Computed values

| Compound | System | Theory | Remark | Result |
|---|---|---|---|---|
| Zn in place of one Co atom 1.9 Å below the ferromagnetic Co(0001) surface | - | r2SCAN+rVV10 on rescaled rev-vdW-DF2 geometries | the same calculation in rev-vdW-DF2 missed its lab check on pure metals | Zn-for-Co substitutional energy E_subst (reference states: pure solid Zn, pure ferromagnetic solid Co) 0.39 eV; segregation energy E_seg with respect to the same type of site at a depth of 4.0 Å (negative if this site is favoured) 0.13 eV |
| elementary step SiF2I* → SiF2* + I* on the Ru/Si-terminated (110) surface of RuSi in the CsCl structure type | - | harmonic transition-state theory on r2SCAN+rVV10//rev-vdW-DF2 | the same calculation in rev-vdW-DF2 missed its lab check on barriers | log10 of the forward rate coefficient in s⁻¹ at 200 °C 10.0; log10 of the forward rate coefficient in s⁻¹ at 300 °C 10.5; log10 of the forward rate coefficient in s⁻¹ at 400 °C 10.8; log10 kb (s⁻¹ per site, unit coverages) at 300 °C 9.4 |
| a-GeS2 | reaction Ge-S + H2O → Ge-OH + H-S of one molecule with one Ge-S bond, at one 2.14 Å bond selected for low transition-state and product energies, attacked Ge coordinated by 3 S, leaving S by 2 Ge, Ge–S–Ge angle 100° | PBE0-D3(BJ) on r2SCAN+rVV10 geometries | a learned potential made the glass | theoretical band gap at Γ of the host cell before the molecule is added 2.79 eV; theoretical zone-centre energy gap of the cell before the neighbouring molecule reacts 3.20 eV |
| Zn in place of one Mo atom 1.1 Å below the Si-terminated tetragonal MoSi2(112) surface | Zn relaxes off the site | RPBE on rescaled rev-vdW-DF2 geometries | the same calculation in rev-vdW-DF2 missed its lab check on pure metals; metastable, as a structure with a displaced host atom lies lower | reaction energy ΔE for host + Zn(s) → Zn-substituted host + Mo(s) 2.74 eV; segregation energy E_seg with respect to the same type of site at a depth of 5.0 Å (negative if this site is favoured) -0.60 eV |
| HNMe2 adsorbed on fluorinated wurtzite ZnO(10-10), with 11.9 F per nm² | not dissociated, surface concentration 0.75E14 cm-2 | r2SCAN+rVV10 | the surface is metastable, as it has a lower form; a bond of the surface opens | slab deformation energy 0.90 eV; distortion energy of the adsorbate, E_dist,ads 0.04 eV; interaction energy of the deformed adsorbate and surface -2.49 eV; adsorption energy contribution from nonlocal vdW correlation -0.18 eV |
| α-cristobalite SiO2(101) with 4.9 single silanols per nm² | surface O atom (bonded to Si, and to Hf of the adsorbate; 0.4 Å below the adsorbate-free surface's top heavy atom) beside the adsorbed product of the step Hf-O-H* + InMe3 → Hf-O-InMe2* + CH4 (earlier: HfCl4 binds at O-H and loses Cl as HCl, then H2O replaces the grafted group's Cl with OH, releasing HCl (three times)), coverage 0.61 per nm² | HSE06 ΔSCF on r2SCAN+rVV10 geometries | its lab check passed, but had no case like this; the product may have lower forms | O 1s core-level binding energy (CLBE, from the surface's pre-adsorption vacuum level, aligned to one measured peak) 537.11 eV; O 1s relative binding energy (substrate line set to zero) -0.84 eV |
| O interstitial in amorphous InGaZnO4 | charge -2, as an oxide ion, with O bonded to Zn at 1.99 Å, In at 2.07 Å, In at 2.20 Å, In at 2.21 Å | r2SCAN | a learned potential made the glass | highest harmonic LVM wavenumber of the defect in a rigid host 546 1/cm; AIM charge q(O) of that atom -1.26 e |
| Hf0.5Zr0.5O2 (polar orthorhombic Pca2₁) doped with Y on 6.25% of the cation sublattice and charge-balanced by vacancies on 1.56% of O sites | one Hf15Zr15Y2O63 quasi-random supercell as a single-domain (001) film, equibiaxial strain of +2%, Voigt axes set with 1 on the long axis and 3 on the polarization vector counted from the fluorite structure | r2SCAN | not checked against measurements | piezoelectric stress coefficient e33 -1.93 C/m2; piezoelectric stress coefficient e31 -3.13 C/m2; piezoelectric stress coefficient e32 -1.97 C/m2; piezoelectric stress coefficient e15 -0.60 C/m2; piezoelectric stress coefficient e24 0.42 C/m2 |
| clean (101) facet of anatase-phase TiO2 | ordered monolayer of the sulfonic acid C12H26O3S (R-SO3H → RSO3* + H*, R = dodecyl, H* on a surface anion), packing density 3.45 molecules/nm², 2 per supercell | BEEF-vdW on rev-vdW-DF2 geometries | not checked against measurements | per-molecule reaction energy ΔEr (from the uncoated surface and gaseous reactant, ΔEr < 0 favorable) -2.11 eV |
| the gas-phase dissociative electron attachment e⁻ + SnCl(NH2)3 → SnCl(NH2)2⁻ + NH2 | - | r2SCAN-D4//ωB97X-D3(BJ) | not checked against measurements | thermochemical threshold at 0 K 0.18 eV |
| (110) surface of silicon with every outermost atom terminated by a single fluorine atom | etch step (*Si)(*SiF)2SiF + H(g) → (*SiF)2SiHF + *Si• (H• breaking the Si-Si back bond), A_cell = 1.25 nm² | r2SCAN+rVV10 | - | length of the newly formed Si–H bond in the product 1.49 angstrom |
| GaN, layered hexagonal, buckling suppressed by constraint, Sc dopant on 16.7% of cation sites | unstressed, disorder represented by a single Ga40Sc8N48 quasirandom cell | r2SCAN+rVV10 | - | average Bader charge per Ga atom 1.69 e; average Bader charge per Sc atom 1.90 e; average Bader charge per N atom -1.73 e |
| bare W(110) | ordered monolayer of the carboxylic acid C12H24O2 (R-COOH → RCOO* + ½ H2, R = undecyl), 4.04 molecules per nm², 2 per cell | optB88-vdW on rev-vdW-DF2 geometries | not checked against measurements | per-molecule reaction energy ΔEr (from the uncoated surface and gaseous reactant, ΔEr < 0 favorable) -3.39 eV |
| Ru(0001) (clean surface) | surface Ru atom (bonded to 9 Ru, and to Cl and W of the adsorbate; 0.1 Å above the adsorbate-free surface's top heavy atom; one of 2 alike) beside intact adsorbed WCl5, surface coverage 0.99 nm⁻² | r2SCAN+rVV10 | at best metastable, as a reacted form is lower | minimum bond distance r_min(Ru–Ru) 2.65 angstrom; d_max(Ru–Ru) 2.77 angstrom; interatomic distance of the Ru-Cl bond (substrate to adsorbate) 2.40 angstrom; interatomic distance of the Ru-W bond (substrate to adsorbate) 2.86 angstrom |
| process HOCl + SiH2(GeH3)2 → HCl + SiH2(GeH3)(OGeH3) in the aqueous phase | un-ionized molecules at 1 M in pure water, without explicit solvation | DLPNO-CCSD(T)/CBS//B3LYP-D4 plus ωB97M-V/SMD solvation | checked against only a few measurements | Gibbs free energy change for the reaction at 25 °C -333.9 kJ mol⁻¹ |
| MoF6(ads) on bare β-phase Ga2O3(010) | coverage 0.73 per nm², reacted: split into MoF4 (on Ga and O) and 2 × F (on Ga), 2 Mo-F bonds opened | ωB97M-V//r2SCAN+rVV10 | not checked against measurements; the surface is metastable, as it has a lower form; other products may be lower | ΔE_ads, reactive, from the gas phase (exothermic < 0) -5.18 eV |
| gaseous SeCl(NEtMe)⁻ | doublet, in loosely held pieces, anion of: chloro(ethylmethylamido)selenium | ωB97X-D3(BJ) | - | Se–Cl separation 5.838 angstrom; Se–N separation 1.777 angstrom |
| zinc-blende Si0.5Ge0.5 | Rh_Si center, ordered-alloy cell, N↑ − N↓ equivalent to 1 μB with defect charge 0 and 0 μB with defect charge -1 | r2SCAN | the same atoms are lower as another defect; the carrier changes its orbital on the way; a real capture probably passes through an excited state; from an extrapolated curve; such barriers missed their lab check, and real ones can be far lower | Eb,n (classical, CC diagram, q = 0 before capture) 0.00 eV; ΔEb for hole capture, q = -1 (classical, from potential energy curves along the configuration coordinate) 0.43 eV |
| amorphous In-Zn oxide (In:Zn = 1:1) | Zn atom (neighbours O at 1.95, 1.97, 1.98 and 2.03 Å; H at 1.74 Å; nearest metal Zn at 2.92 Å; 1.74 Å from the defect) at interstitial H (charge 0; as H on metal; nearest metals Zn at 1.7 Å, Zn at 1.8 Å, In at 3.0 Å, In at 3.1 Å and Zn at 3.2 Å) | LAK on r2SCAN geometries | a learned potential made the glass; the structure isn't a minimum in HSE06; the isotropic part lacks core polarization; this form is never the stable one in HSE06 | ⁶⁷Zn isotropic hyperfine parameter A_iso -57.1 MHz; smallest-magnitude principal value of the ⁶⁷Zn hyperfine tensor -40.4 MHz; principal ⁶⁷Zn HFCC (middle in magnitude) -55.0 MHz; principal value of A(⁶⁷Zn) with the largest magnitude -75.9 MHz |
| elementary step MoO2F* + * → MoOF* + O* on Mo(110) | - | RPBE//rev-vdW-DF2 | this method puts whole depositions too far uphill | reaction energy E_rxn, non-interacting separate adsorbates -0.49 eV |
| monoclinic HfO2 | Se_O center, charge +2, on the O site with 3 Hf at 2.04 to 2.14 Å, atom: O with 1 Se at 1.92 Å and 3 Hf at 2.13 to 2.25 Å, 1.9 Å from the defect | PBEsol ΔSCF on r2SCAN geometries | such values missed their lab check | O 1s core-level shift relative to the same site in the perfect crystal 1.51 eV; O 1s core-level binding energy shift relative to the average over O sites in the perfect crystal 1.27 eV |
| two-atom system of uncharged N and Pd in free space | lowest-lying state found, unrestricted orbitals | scalar-relativistic MP2 | unlike r2SCAN's | net number of unpaired electrons at 1.1 Å 1; net number of unpaired electrons at 1.2 Å 1; net number of unpaired electrons at 1.3 Å 1 |
| GaN | Se_N center, defect charge +1, conc. 1E20 cm-3, w/o free-carrier scattering, directional avg. | PBEsol (partly with r2SCAN force constants) + T-matrix and Boltzmann transport | the same calculation in r2SCAN missed its lab check on dopants that give free carriers; the defect's scattering is probably a little low | lattice thermal conductivity reduction at room temperature 49 %; excess thermal resistivity at room temperature 4.2 m K/kW |
| wurtzite AlN with Sc on 33.3% of the cation sites, with the dopants filling adjacent basal planes in turn | stress-free, Al32Sc16N48 cell | PBEsol | the same calculation in r2SCAN+rVV10 missed its lab check | kt^2 10.4 % |